r2SCAN+D3(BJ) gives ZrTaSTe3 (P3m1) (+1.5% biaxial strain in the (0001) plane) an εzz (z normal to the (0001) plane) of -0.920 %.

optB86b-vdW gives monoclinic Li4CoSn2S7 (#5) (remark: doubtful: the result may owe much to the strain of another method's geometry) an effective mass of electrons of 3.10 m_0.

r2SCAN meta-GGA gives orthorhombic ordered NiGe0.5Si0.5 (#26) (uniaxially strained by +1.6% along [100]) a calculated energy gap of 0.00 eV.

PET-OMat-S (machine-learned potential) predicts that Na3CrI6 (P-31c) has an atomic volume of 37.9 A^3/atom.